First-principles data

Compound  Space group  Case  Theory  Remark  m_e* [m_0]
SnSe  P21/m  sheet, 2 layers  r²SCAN  doubtful: the cells may differ in a second way, such as a distortion that only some of them made, so their differences needn't come from the stated change  0.18